[r2SCAN] Ga2Zr (space group No. 141): modulus of rigidity = 70 GPa, Young's modulus = 172 GPa
[r2SCANh] BiRhHf16Ti6O48 (space group Cmmm): V/N = 11.9 Å3/atom